We ran PBEsol ΔSCF on r2SCAN+rVV10 geometries on an O atom (in C2H6HfO2; bonded to C and Hf, and to Hf of the surface) of the adsorbed product of the step O-H* + O-Hf(OMe)3* → (O)2Hf(OMe)2* + MeOH (earlier: Hf(OMe)4 monomer binds at O-H and loses OMe as MeOH) on hydroxylated monoclinic HfO2(-111) surface (2.3 terminal OH/nm², 2.3 bridging OH/nm²) (0.76 nm⁻² coverage) (remark: its lab check passed, but had no case like this; the product may have lower forms) and found that its O 1s core-electron binding energy (CEBE) from the adsorbate-free substrate's vacuum level on a scale anchored to one measured line is 536.53 eV and its O 1s binding energy shift relative to the substrate peak is 1.18 eV.

When the reaction C3H9OSi* + H* → C3H10OSi at a full inhibitor layer of chlorotrimethylsilane (bound by SiMe3Cl + H* → SiC3H9* + HCl; 2.7 per nm²) on a-Al2O3 slab with 7.2 surface OH per nm² (slab cell with a surface area of 1.11 nm²) is calculated with transition-state theory on ωB97M-V//r2SCAN+rVV10 (remark: r2SCAN+rVV10 missed its lab check on layers' densities and losses; one patch of a glass that a learned potential made; the slab has a lower form), the forward activation energy from the Arrhenius equation at 250 °C is 0.48 eV, the log10 k_fwd (k_fwd in s⁻¹) at 250 °C is 8.2, the log10 k_r (reverse reaction, k_r in s⁻¹) at 250 °C is 11.3, the E_A (Arrhenius) for volatile product desorption at 250 °C is 1.01 eV and the base-10 logarithm of the product desorption rate constant in s⁻¹ at 250 °C is 8.9.

When the reaction Al(hfac)(CH3)2* → Al(CH3)2* + hfac* on Rh(111) (hfac: hexafluoroacetylacetonate) is calculated with RPBE//rev-vdW-DF2 (remark: this method puts whole depositions too far uphill; a bond is so stretched that an adsorbate may be little more than its pieces), the ΔE_rxn (species adsorbed separately) is 0.64 eV.

We ran rev-vdW-DF2 on the reaction CH3C(C)O* → CH2C(C)O* + H* on Mo(321) and found that its transition-state C–H bond length for the bond being broken is 1.46 angstrom, its magnitude of the imaginary frequency at the transition state in the rigid-slab approximation is 879 cm-1, its q_ads(TS), net Bader charge is -1.63 e and its zero-point energy correction to the forward activation energy is -0.14 eV.